Simulation summary

vacancy-ordered double perovskite Rb₂WCl₆, neutral Wᵢ defect, supercell size: 36 atoms, reference: pure elements
functional: r²SCAN+SOC
remark: doubtful: it includes the strain energy of another functional's geometry
formation enthalpy: 3.72 eV